Simulation summary

* Ir2PtGe4(001) [C2/m], 16.9 Å slab: PBEsol N(E) within ~0.2 eV of EF 0.442 states/eV per atom
* WTiO4(110) [I41md], 11.9 Å slab: OFR2 (remark: doubtful: it includes the strain energy of another functional's geometry) surface energy per unit area 1.1 J/m²
* LiCdInSe3 [Cm]: PBEsol ΔEf -0.7 eV atom⁻¹
* Re2SSeTe2, two-dimensional (2D) nanosheet: HSE06 computed largest energy gap near the Fermi level 1.752 eV, computed occupied-unoccupied gap 1.752 eV
* Ti3Se2S3Te [P1]: rev-vdW-DF2 atomic volume 21 Å³/atom
* TaMo4S10 [Cm], two-dimensional (2D) nanosheet, 1L: r2SCAN+SOC (remark: doubtful: it includes the strain energy of another functional's geometry) ΔEf -1.0 eV atom⁻¹
* HfCoSi(001) [Pnma], 7.0 Å slab: r2SCAN mean NN distance 2.403 Å, film thickness (nucleus to nucleus) 5.851 Å, shortest interatomic contact 2.253 Å
* VW4CN4 [P3m1], As_{N} center (site 4 of 4), 1/16 substitution: r2SCAN+SOC (remark: doubtful: it includes the strain energy of another functional's geometry) ΔE_sub 3.6 eV